With r2SCAN meta-GGA, we obtain for Ti<sub>42</sub>Si<sub>8</sub>N<sub>50</sub> (amorphous) (without spin) (remark: a learned potential made the glass) a mean Bader charge of N of -1.82 e, a mean Bader charge of Si of 1.97 e and a mean Bader charge of Ti of 1.79 e.